Computed values

Q: What does PBEsol give for the band of the bend of OH bonded to Si (the higher in wavenumber of 2 such; one mode per cell) at the reacting site after the step O-H* + O-Hf(OH)3* → (O)2Hf(OH)2* + H2O (earlier: HfCl4 binds at O-H and loses Cl as HCl, then H2O replaces the grafted group's Cl with OH, releasing HCl (three times)) on amorphous SiO2 with 4.1 OH per nm² (1.5 nm² cell) (remark: such values missed their lab check in r2SCAN+rVV10; one small patch, and a learned potential made the glass; the product may have lower forms)?
A: The harmonic frequency ω is 1154 cm-1.